Calculated properties

| Crystal | Space group | System | Functional | Remark | Result |
|---|---|---|---|---|---|
| NbCoTe2 | P3m1 | sheet, 1 layer | LAK | doubtful: it includes the strain energy of another functional's geometry | E_form -0.31 eV atom⁻¹ |
| rhombohedral SrPuO4 | R-3m, #166 | - | PBEsol+U | - | largest single-site spin moment (m_max) 2.531 Bohr magnetons |
| As2SSe2 | C2/m | Cd substituting for As (6-fold site), 1 in 12 | r2SCAN+D3(BJ) | - | a 13.63 Å; b-axis length 3.647 Å; cell length c 9.547 Å; average distance from the impurity site to the 6 nearest atoms 2.725 Å; ΔV_atom/V_atom -0.361 % |
| tetragonal CaScAu4 | P4/mmm, #123 | (110)-oriented surface, 10.1 Å film | HISS | - | density of electronic states g(E) within roughly 0.2 eV on either side of the Fermi level 0.408 states/eV per atom |
| RbNa2Au3Sb2 | R-3m | - | WC | doubtful: it includes the strain energy of another functional's geometry | E_form -0.38 eV atom⁻¹ |
| orthorhombic Ca3Al2Si2 | Immm, #71 | (010)-oriented surface, 6.7 Å film | r2SCAN | - | surface energy per unit area 1.02 J/m^2 |
| orthorhombic Nb2WTiO8 | Cmmm, #65 | (100)-oriented surface, 3.4 Å film | HSE06 | doubtful: it includes the strain energy of another functional's geometry | surface energy per unit area 1.33 J/m^2 |
| monoclinic Hf4VS8Se2 | Cm, #8 | - | HISS | - | largest single-site spin moment (m_max) 1.128 Bohr magnetons |
| hexagonal LaRh2 | P63/mmc, #194 | - | HSE06 | doubtful: it includes the strain energy of another functional's geometry | E_form -0.75 eV atom⁻¹ |
| rhombohedral InGa3Te2Se2 | R3m, #160 | neutral V_{In} defect, 32-atom cell, from the pure elements | r2SCAN+D3(BJ)-ATM | - | ΔEf 2.37 eV |
| Nb3Rh7 | C2/m | - | LDA | doubtful: it includes the strain energy of another functional's geometry | E_form -0.47 eV atom⁻¹ |
| tetragonal RuCu3Zn4 | P4/mmm, #123 | neutral Ru_{Cu} defect (site 3 of 3), 32-atom cell, from the pure elements | AM05 | doubtful: it includes the strain energy of another functional's geometry | ΔEf 0.65 eV |
| monoclinic V4Rh | C2/m, #12 | (001)-oriented surface, 13.1 Å film | HSE06 | doubtful: it includes the strain energy of another functional's geometry | surface energy per unit area 3.03 J/m^2 |
| MoPt2 | Cmcm | - | r2SCAN | - | a 8.325 Å; b-axis length 4.830 Å; cell length c 4.524 Å |
| monoclinic TaNb3SeS11 | Pm, #6 | - | r2SCAN+D3(BJ) | - | R at 589 nm 41.78 %; real part of the complex refractive index at 589 nm 4.337; extinction coefficient at 589 nm 1.147; real part of the complex refractive index at 193 nm 1.743; extinction coefficient at 193 nm 2.290 |
| Ag2CdSiS4 | Pmn21 | - | PET-OMAD-S+D3(BJ) (machine-learned potential) | - | B0 68 GPa |